Computed values

According to PBEsol with the coupling to phonons, Tc5Si3 (space group I4/mcm) has an electronic specific heat coefficient γ of 33.95 mJ/(mol K²). At the PBEsol level, the (111) surface plane of ScTi2Ru3 (space group P4/mmm, No. 123) shows a work function Φ of 4.1 eV. According to G0W0@r2SCAN, Cu2Te (space group Pmmn, No. 59) (start: r²SCAN) (remark: a lower bound) has an inelastic lifetime τ of 2 eV holes in the G0W0 approximation of 32.9 fs and a G0W0 hole inelastic mean free path at 2 eV of 12.4 nm. According to r2SCAN+rVV10, Bi12Ir15Sb5S16 (space group R3, No. 146) has a calculated density of 11.43 g/cm³, a formation energy ΔEcp relative to the most competing phases of 66 meV atom⁻¹ and an atomisation energy per atom of 4.69 eV atom⁻¹. At the r2SCAN+U level, Mg15Ni14O32 (space group R32, No. 155) shows a formation energy of -2.1 eV atom⁻¹. According to r2SCAN, the (01-12) surface plane of Mg2PbN (space group R-3m, No. 166) has a surface energy per unit area of 0.7 J/m2. According to r2SCAN+rVV10, CuMgInTe3 (space group Cm, No. 8) has a calculated energy gap of 0.9 eV. At the r2SCAN+rVV10 level, YInTe2 (space group R-3m, No. 166) shows a calculated density of 5.73 g/cm³, a formation energy ΔEcp relative to the most competing phases of 19 meV atom⁻¹ and an atomisation energy per atom of 4.14 eV atom⁻¹. According to r2SCAN, W23Si44Bi8As2 (space group Pmmm, No. 47) has a calculated density of 10.03 g/cm³, a formation energy ΔEcp relative to the most competing phases of 24 meV atom⁻¹, an atomisation energy per atom of 5.61 eV atom⁻¹ and an electronic density of states at the Fermi level N(EF) of 0.16 per eV per atom. At the r2SCAN+rVV10 level, the (11-21) surface of Rh3Ge2Sb (space group P6/mmm) (remark: perhaps lowered by a distortion) shows a surface energy per unit area of 1.3 J/m2. At the r2SCAN+rVV10 level, the (001) surface plane of CsIn2SbAs (space group Pnma, No. 62) shows a work function Φ of 3.7 eV. According to strained cells' stresses (r2SCAN+rVV10), BiInSe3 (space group R3m, No. 160) has a longitudinal elastic stiffness given to AMSET of 55 GPa. According to HSE06, K8Hf4(O2)F22 (space group P-1, No. 2) has a calculated energy gap of 6.2 eV. According to r2SCAN, C11b NbSi2 (space group I4/mmm) (spin-orbit: if heavy) has a r2SCAN square-wire resistivity ρ (w = 8 nm, T = 300 K, any SOC correction included) of 28.1 μΩ-cm. According to r2SCAN+U, Bi2Fe4O9 (space group Pbam, No. 55) has a formation energy of -1.6 eV atom⁻¹. At the r2SCAN level, andalusite (Al2SiO5) shows a r2SCAN full-QHA average linear CTE at room temperature of 6.2 10⁻⁶/K, an absolute ratio of negative- to positive-Grüneisen mode contributions to thermal expansion at room temperature, calculated with r²SCAN of 2 %, a min. directional CLTE (r2SCAN, 300 K) of 0.4 10⁻⁶/K, a largest principal value of the r²SCAN thermal expansion tensor at room temperature of 10.9 10⁻⁶/K, a spread in linear thermal expansivity among the three axes at room temperature calculated with r2SCAN of 10.5 10⁻⁶/K and a lowest axial thermal expansion coefficient α_min at room temperature from r²SCAN of 0.4 10⁻⁶/K. In the lab, it shows a linear thermal expansion coefficient of 8.7 10⁻⁶/K (andalusite, 298 to 573 K). At the r2SCAN level, Li4RuGa2 (space group R-3m, No. 166) shows a calculated density of 4.37 g/cm³, a formation energy ΔEcp relative to the most competing phases of 32 meV atom⁻¹, an atomisation energy per atom of 2.86 eV atom⁻¹ and an electronic density of states at the Fermi level N(EF) of 0.34 per eV per atom. According to Boltzmann equation in the hybrid HSE06, Sm2GeO5 (space group P21/c, No. 14) (temperature: 300) has a directionally averaged HSE06 κL at room temperature of 2.12 W m-1 K-1, a κL along the lowest-κ direction at room temperature (HSE06, BTE) of 1.48 W m-1 K-1, a max-to-min anisotropy ratio of the phonon thermal conductivity at room temperature from HSE06 BTE calculations of 1.72, a mean relative phonon linewidth at room temperature (HSE06) of 2.8 % and an off-diagonal fraction κOD/κL at room temperature from phonon Boltzmann transport at the HSE06 level of 22.05 %. According to r2SCAN+rVV10, PdIn (space group P213, No. 198) has a V/N of 18 A^3/atom. According to r2SCAN+rVV10, BaMo3Te3 (space group P63/m, No. 176) has a formation energy of -0.7 eV atom⁻¹. According to r2SCAN, the (010) surface plane of SnGeB6 (space group Imma, No. 74) (remark: may be polar) has a surface energy per unit area of 1.4 J/m2. According to r2SCAN, Ca2Cu3Zn8Al6 (space group P-1, No. 2) has a G of 65 GPa and a Young's modulus E of 158 GPa. At the Boltzmann equation in PET-MAD, on a structure that the potential relaxed and DFT didn't level, Sn3GeTe4 (space group R3m, No. 160) (temperature: 300) shows a relative weight of the Wigner coherence term in κ_lat at room temperature (BTE with an ML interatomic potential) of 13.13 %, a 4ph share of the total scattering rate of heat-carrying phonons at room temperature (phonon BTE with an ML potential) of 25.4 %, a mean free path above which phonons carry half of the heat at room temperature (Boltzmann transport, machine-learned potential) of 3.9 nm, a phonon thermal conductivity along a at room temperature from the BTE with MLIP force constants of 1.56 W m-1 K-1, a bb component of the lattice thermal conductivity tensor at room temperature (BTE with MLIP force constants) of 1.56 W m-1 K-1 and a c-axis κ_lat at room temperature from Boltzmann transport with a machine-learned force field of 1.64 W m-1 K-1. According to r2SCAN, the (111) surface of WNiB2 (space group Pmma) (no spin) has a surface energy per unit area of 2.4 J/m2.